Simulation summary

compound & symmetry & method & result \\
\hline
YMg4Pd2 intermetallic & P42/mnm, tetragonal & r²SCAN & mean Bader basin volume (Y) 18.8 Å³; mean Bader basin volume (Mg) 7.7 Å³; mean Bader basin volume (Pd) 46.6 Å³ \\
(H3O)SO3Cl & Pnma, orthorhombic & r2SCAN+rVV10 & mean Bader basin volume (H) 1.3 Å³; mean Bader basin volume (S) 4.7 Å³; mean Bader basin volume (Cl) 29.3 Å³; mean Bader basin volume (O) 17.3 Å³ \\
InHf2Te4 & P2/m & r2SCAN+rVV10 & mean Bader basin volume (In) 28.0 Å³; mean Bader basin volume (Hf) 15.4 Å³; mean Bader basin volume (Te) 40.3 Å³ \\
TiO (titanium oxide) & P1, triclinic & r2SCAN+U & mean Bader basin volume (Ti) 10.2 Å³; mean Bader basin volume (O) 11.2 Å³ \\
VNi2Ru intermetallic & P4/mmm, tetragonal & r²SCAN & mean Bader basin volume (V) 9.0 Å³; mean Bader basin volume (Ni) 11.4 Å³; mean Bader basin volume (Ru) 15.3 Å³ \\
Co2Rh3Pt4 & C2/m & r²SCAN & mean Bader basin volume (Co) 10.0 Å³; mean Bader basin volume (Rh) 14.0 Å³; mean Bader basin volume (Pt) 16.2 Å³ \\
Ti8AlSn2 & C2/m & r²SCAN & mean Bader basin volume (Ti) 15.0 Å³; mean Bader basin volume (Al) 20.4 Å³; mean Bader basin volume (Sn) 28.1 Å³ \\
YZrFe10 & Pmmm & r²SCAN & mean Bader basin volume (Y) 14.8 Å³; mean Bader basin volume (Zr) 14.9 Å³; mean Bader basin volume (Fe) 14.3 Å³ \\